formula & space group & case & functional & remark & result \\
\hline
Si-doped InSb (F-43m, 4.5×10²⁰ cm⁻³, 3.12% of In sites substituted) & - & ordered neutral dopants, r2SCAN+rVV10 lattice parameters of the pristine host, spin-orbit coupling neglected & LAK on r2SCAN geometries & not checked against measurements; the sampled k-points may miss some valleys & E$_{F}$ − E$_{C}$ (undoped host with the same number of electrons in jellium) 0.859 eV \\
niobium arsenide & I4$_{1}$md & free-standing 0.68 nm thick (112) film, 6 atomic layers thick, different top and bottom surfaces, ordered adsorption of F (3.2 atoms/nm²) on the Nb-terminated top only, conduction along [11-1] at 300 K & RPBE on rescaled r2SCAN geometries & not checked against measurements; functionals differ widely on its moments; very sensitive to the Fermi level; for the clean film: very sensitive to the Fermi level & fraction of the adsorbate-free film's ballistic conductance along the same lattice direction 0.866 \\
gaseous NCl3 & - & name: nitrogen trichloride & binary-encounter-Bethe (BEB) theory on Hartree-Fock orbitals with an ωB97M-V threshold & this method missed its lab check & maximum total ionisation cross section by electron impact 10.6 Å² \\
antiparallel bilayer of GaSe-type AlSe on GaSe in AbbA AccA stacking & - & stacking listed bottom to top, anions in uppercase, layers strained to a common in-plane lattice constant & HSE06-D3(BJ) on r2SCAN+rVV10 geometries & not checked against measurements & electrostatic potential step Δφ across the slab (vacuum above minus below) 6.5 mV \\
palladium monosilicide & Pnma & added Cl atom, on a Si site, having kicked out the Si atom & PBEsol & not checked against measurements; a lower pair with a displaced host atom isn't counted & defect formation energy relative to the lowest-energy Cl site at the Pd-rich limit where a native defect becomes spontaneous 2.66 eV; defect formation energy relative to the lowest-energy Cl site at the Si-rich limit where a native defect becomes spontaneous 1.76 eV; E$_{f}$ − E$_{f}$,min for Cl sites at mid-range chemical potentials 1.86 eV \\
dangling bond of O3≡Si• type near the SiO$_{2}$/Si$_{0.5}$Ge$_{0.5}$(001) interface (Si$_{0.5}$Ge$_{0.5}$ strained to Si) & - & 3.6 Å into the amorphous SiO2 from interface 2, total charge 0, reaction: Si-F + H2O → Si-OH + HF & HSE06 & one path at one site in one model; not checked against measurements & forward activation energy 1.29 eV \\
IGZO & P2/m & complex of substitutional tungsten on the indium site and substitutional magnesium on the zinc site (W$_{\mathrm{In}}$–Mg$_{\mathrm{Zn}}$), Ga and Zn ordered in rows, charge +1, spin 1, on the In site with 6 O at a mean 2.19 Å, about C1 symmetry, nucleus: O with 1 W at 2.02 Å, 1 Mg at 2.05 Å and 2 In at 2.20 to 2.26 Å, 2.02 Å from the atom with the most spin & HSE06 & sensitive to the k-mesh & oxygen-17 hyperfine interaction tensor eigenvalue closest to zero 1.05 MHz; principal component of A(¹⁷O) with the second-largest magnitude 2.09 MHz; ¹⁷O HFC principal value A$_{ii}$ (greatest in magnitude) -7.22 MHz; core-polarization contribution to the ¹⁷O isotropic hyperfine coupling constant 0.55 MHz \\
zinc-blende GaP & F-43m & Si on Ga's site next to a vacancy of P, charge -1, spin 1/2, about C1 symmetry, nucleus: Ga with 4 P at 2.35 to 2.37 Å, 4.0 Å from the atom with the most spin & DD-PBE0 on HSE06 geometries & a lower, rearranged state exists; the isotropic part lacks core polarization & Fermi contact term for ⁶⁹Ga 103 MHz; Ga-69 dipolar hyperfine constant A$_{dip}$ (A∥ = A$_{iso}$ + 2A_dip) 6.07 MHz \\
Br-doped ZnSe (F-43m, 6.9×10²⁰ cm⁻³, 3.12% of Se sites substituted) & - & periodically repeated neutral dopants, lattice constants fixed at the undoped r2SCAN values, no SOC & TASK on r2SCAN geometries & not checked against measurements; the sampled k-points may miss some valleys & Fermi level position with respect to the conduction band edge (E$_{F}$ − E$_{c}$) 1.023 eV \\
Ru(CO)4 adsorbed on Ru/Si-terminated CsCl-type RuSi(110) precovered with 5.1 Cl per nm² & - & 0.97 nm² cell & r2SCAN+rVV10//rev-vdW-DF2 & the same calculation in rev-vdW-DF2 missed its lab check on clean surfaces; the layer rearranges into a higher form than its reference, and a lower one may exist & adsorption energy (negative values indicate binding) -3.38 eV \\
the reaction Si3H8* → SiH3SiH2SiH2* + H* on Ni/Si-terminated NiSi(111) precovered with 2.6 PF3 per nm² & - & 1.16 nm² cell & RPBE//rev-vdW-DF2 & not checked against measurements; an adsorbed state may be short-lived & reaction energy with each species adsorbed separately -1.09 eV \\
diamond cubic Si & Fd-3m & Au on Si's site next to interstitial Mn, charge -1, spin 5/2, about C3v symmetry, nucleus: Si with 4 Si at 2.36 Å, 4.51 Å from the atom with the most spin, mean of 3 alike & PBEsol on HSE06 geometries & not a gapped ground state in this method; sensitive to the k-mesh; the isotropic part lacks core polarization & Fermi-contact hyperfine coupling a for silicon-29 -3.25 MHz; anisotropic part b of the silicon-29 hyperfine interaction (where A∥ = a + 2b) -0.17 MHz \\
NH$_{2}$/OH/NH-terminated a-Si$_{2}$N$_{2}$O (1.7, 3.4 and 3.4 groups/nm², respectively) & - & etch step (*N)(*O)2Si(NH2) + HF(g) → (*N)(*O)2SiF + NH3(g) (HF replacing NH2, with a neighbouring group of the surface as the proton's relay), fourfold-coordinated Si, initially 1.63/1.64 Å from its O neighbors and 1.71/1.72 Å from its N neighbors, 1.71 Å bond dissociates, 1.18 nm² simulation cell & transition-state theory on RPBE//r2SCAN+rVV10 & r2SCAN+rVV10 missed its lab check on barriers; its edge-sharing tetrahedra may be unusually reactive; one patch of a glass that a learned potential made; one site of one small amorphous model; the surface is metastable, as it has a lower form & log10 of the elementary-step rate per free surface site in s⁻¹ from the gas at p = 1 Torr and T = 250 °C -3.7; log10 of the elementary-step rate per free surface site in s⁻¹ from the gas at p = 1 Torr and T = 600 °C -2.0; log10(k/s⁻¹) for barrier crossing from the adsorbed state at 25 °C -5.9; log10(k/s⁻¹) for barrier crossing from the adsorbed state at 250 °C 1.5; log10(k/s⁻¹) for barrier crossing from the adsorbed state at 600 °C 5.4 \\
gas-phase ligand exchange Zn(C2H5)2 + Al(N(CH3)2)3 → Zn(N(CH3)2)(C2H5) + Al(N(CH3)2)2(C2H5) & - & - & r2SCAN-D4//ωB97X-D3(BJ) & not checked against measurements & enthalpy change from reactants to products at 298 K 47.9 kJ mol⁻¹ \\
amorphous In-Zn oxide (In:Zn = 2:1) & - & O atom (bonded to 3 In and 1 Zn; 3.72 Å from the defect) at an O vacancy holding two H (charge +2; as one H on metal and a hydroxyl; the missing O was bonded to 4 In; nearest metals In at 1.9 Å, In at 2.4 Å, In at 2.5 Å, In at 2.9 Å and Zn at 3.5 Å) & HSE06 on r2SCAN geometries & such values missed their lab check; a learned potential made the glass & C_Q(¹⁷O) 1.84 MHz \\
[Sc(C$_{6}$H$_{5}$O$_{7}$)(OH)(H$_{2}$O)$_{3}$]- (solvent: water) & - & distorted capped trigonal prismatic, singlet, ligand bound by 1 alcohol OH and 2 carboxyl O, protonated at coordinated alcohol O; ligand, in any protonation state: citrate & ωB97M-V/SMD//B3LYP-D4 with no outer waters & - & intrinsic atomic orbital (IAO) charge of the Sc atom 1.35 e; summed intrinsic-atomic-orbital charge over the citrate ligand -2.24 e; mean q$_{IAO}$ per H₂O ligand 0.14 e; OH ligand charge (IAO) -0.54 e; partial charge on the most positive H atom from intrinsic atomic orbital analysis 0.434 e \\
bare TiN(100) & - & C atom (bonded to 3 H and C) of intact adsorbed HNEtMe, coverage 0.86 per nm² & RPBE ΔSCF on r2SCAN+rVV10 geometries & not checked against measurements; the hole is probably overscreened in this small cell & core-level C 1s binding-energy shift (relative to C bonded to 3 H and C in gaseous HNEtMe, after adding the adsorbate-free surface's work function) -1.64 eV \\
a-GaZnO (Ga:Zn = 2:1) & - & O atom (bonded to 2 Ga and 1 Zn at 1.84 to 2.04 Å), defect-free, melt-quenched sample 5 & LAK on r2SCAN geometries & such values missed their lab check; a learned potential made the glass & C_Q(¹⁷O) 4.59 MHz \\
ZnF$_{2}$(110) with a single ZnF$_{2}$ unit added & - & ligand transfer F* + SiCl2(CH3)2 → Cl* + SiFCl(CH3)2, which hands Cl to the added Zn atom (originally bonded to 5 F), 1.65 nm² supercell & r2SCAN+rVV10 & this method missed its lab check on barriers & activation energy from the adsorbed state 0.17 eV; transition-state energy vs. reactants at infinite separation -0.88 eV; barrier for the reverse step, starting from the adsorbed products 0.90 eV \\
wurtzite AlN & P63mc & Be on Al's site next to Hf on Al's site, charge 0, atom: Be with 4 N at 1.79 to 1.91 Å, part of the defect & HSE06 ΔSCF on r2SCAN geometries & such values missed their lab check, which had only other elements & Be 1s binding energy minus that of beryllium substituting for aluminum in charge state -1 0.63 eV \\
binding of C$_{3}$H$_{2}$O$_{4}$²⁻ to [Ru(C$_{3}$H$_{2}$O$_{4}$)(H$_{2}$O)$_{4}$] in water to give [Ru(C$_{3}$H$_{2}$O$_{4}$)$_{2}$(H$_{2}$O)$_{2}$]²⁻ and 2 H$_{2}$O & - & ligand, in any protonation state: malonate & r2SCAN-D4/SMD//B3LYP-D4 with no outer waters & the same calculation in ωB97M-V/SMD missed its lab check; the method's mean absolute error on like measurements is 10.1 log units & log10 of the stability constant at 25 °C 13.0 \\
Ir(hfac)(CO)$_{2}$* → Ir(CF$_{3}$C(O)CC(CF$_{3}$)O)(CO)$_{2}$* + H* step on an iridium(211) surface precovered with 7.7 CO per nm² & - & 1.82 nm² cell, hfac: hexafluoroacetylacetonate & harmonic transition-state theory on RPBE//rev-vdW-DF2 & may be too fast, as any rise to the separated fragments isn't counted & log10(s$_{r}$) at 300 °C, with s$_{r}$ the reactive sticking coefficient without blocking by the layer -47.5 \\
Ta$_{4}$N$_{3}$ & I4/mmm & cadmium hopping between interstitial positions, vacancy-ordered rock-salt structure & r2SCAN & - & Bader atomic charge of cadmium in the transition-state configuration -0.86 e; μ(Cd) at the transition state 0 μ_B; V$_{rel}$ (saddle point) 26.7 Å³; minimum Cd-Ta distance at the transition state 2.45 Å; minimum Cd-N distance at the transition state 2.85 Å \\
titanium silicocarbide & P6$_{3}$/mmc & indium interstitial (In$_{\mathrm{i}}$) & r2SCAN & not checked against measurements; it pushes an atom of Si off its site & solution energy of In relative to bulk In 1.82 eV \\